With rev-vdW-DF2, we obtain for Al–amidinate bond cleavage in Al(N(CH3)2)(Me-amd)* yielding Al(N(CH3)2)* + Me-amd* on Al3Sc(111) with Al/Sc termination (Me-amd: N,N'-dimethylacetamidinate) (remark: DFT didn't follow the whole path) a breaking Al-N bond distance at the TS of 2.78 Å, an abs(ν_imag) at the TS, rigid slab of 58 cm^-1, a Bader charge on the adsorbate in the transition state (net) of -1.13 e and a zero-point vibrational energy correction to the forward reaction barrier of -0.02 eV. With rev-vdW-DF2, we obtain for amidinate ligand loss from adsorbed Al(iPr-amd)(C2H5)2 to give Al(C2H5)2* and iPr-amd* on the mixed Al–Co termination of CoAl(110) (iPr-amd: N,N'-diisopropylacetamidinate) a breaking Al-N bond distance at the TS of 2.78 Å, an abs(ν_imag) at the TS, rigid slab of 59 cm^-1, a Bader charge on the adsorbate in the transition state (net) of -0.25 e and a zero-point vibrational energy correction to the forward reaction barrier of -0.01 eV.